Crystal; System; Theory; Remark; Initial-state Zn 1s binding-energy shift (relative to its element's mean in the defect-free film) [eV]; Initial-state Zn 1s binding-energy shift (relative to the same atom without the defect) [eV]
amorphous Ga-Zn oxide (Ga:Zn = 1:5); "Zn atom (bonded to 4 O; 3.81 Å from the defect) at an O vacancy holding two H (charge 0; as two H on metals; the missing O was bonded to 4 Zn; nearest metals Zn at 2.0 Å, Zn at 2.1 Å, Zn at 2.4 Å, Zn at 2.8 Å and Zn at 2.9 Å)"; r2SCAN; "not checked against measurements; a learned potential made the glass; includes a lasting rearrangement of the glass; with the core hole its sign may differ"; -0.01; -0.32